First-principles data

formula	symmetry	system	functional	remark	result
CuSrF₄	#88	-	optB88-vdW	-	net magnetic moment μ 0.2 μB per atom
Mo₃W₂Nb₄	#164	biaxially strained by +0.5% in the (0001) plane	r2SCAN	doubtful	DOS near EF (about ±0.2 eV) 0.555 states/eV per atom
Cd₆S₅Te	#146	-	HSE06	-	cell parameter a 7.354 Å; cell parameter along the c axis 20.75 Å; mass density 4.933 g/cm3; mean NN distance 2.573 Å; shortest bond length from Cd to its first coordination sphere 2.536 Å; longest Cd bond length in the first coordination shell 2.788 Å
Bi3SbO2S4	Cm	at 4.5 GPa	r2SCAN	-	longest O bond length in the first coordination shell 2.212 Å; (V − V0)/V0 -12.46 %